{"compound": "amorphous InGaZnO4 with a low mass density of 5.53 g cm⁻³", "system": "O atom (bonded to 1 In, 1 Ga and 1 Zn; 3.92 Å from the defect) at interstitial H (charge -1; as a hydroxyl; nearest metals Ga at 2.4 Å, Zn at 2.5 Å, Ga at 2.7 Å, In at 2.9 Å and Zn at 3.0 Å)", "method": "DFT (r2SCAN)", "remark": "such values missed their lab check; a learned potential made the glass; metals trap two of the electrons, and in HSE06 such forms are almost never as stable as charge +1; includes a lasting rearrangement of the glass", "NQCC C_Q for ¹⁷O [MHz]": 5.13, "electric-field-gradient (EFG) asymmetry η": 0.48}